Simulation summary

MACE-MPA-0 (machine-learned potential) gives Co2Cu3Au3 (space group P2/m) a lowest optical phonon frequency at Γ (imaginary shown as negative) of -33.59 cm⁻¹.